Calculated properties

* MgTi2Pt9 (space group P4/mmm): SevenNet-l3i5 (machine-learned potential) elastic stiffness c44 79.07 GPa, ν<sub>VRH</sub> 0.351, polycrystalline longitudinal sound velocity 4.268 km s⁻¹, polycrystalline shear wave velocity 2.043 km s⁻¹, Debye characteristic temperature from elastic data 274.2 K
* TlRhVLi (space group F-43m), on the lattice of LiTaRhTl: vdW-DF-C09 elastic stiffness c44 15.16 GPa, ν<sub>VRH</sub> 0.419, polycrystalline longitudinal sound velocity 3.672 km s⁻¹, polycrystalline shear wave velocity 1.373 km s⁻¹, Debye characteristic temperature from elastic data 184.4 K
* CoCu3Pt4 (space group P4/mmm): MACE-MPA-0 (machine-learned potential) elastic stiffness c44 99.75 GPa, ν<sub>VRH</sub> 0.325, polycrystalline longitudinal sound velocity 4.335 km s⁻¹, polycrystalline shear wave velocity 2.207 km s⁻¹, Debye characteristic temperature from elastic data 307.2 K
* Sr2MgPBi (space group P4/mmm, no. 123): PET-MAD-S 1.6 (machine-learned potential) elastic stiffness c44 21.04 GPa, ν<sub>VRH</sub> 0.221, polycrystalline longitudinal sound velocity 4.005 km s⁻¹, polycrystalline shear wave velocity 2.397 km s⁻¹, Debye characteristic temperature from elastic data 246.9 K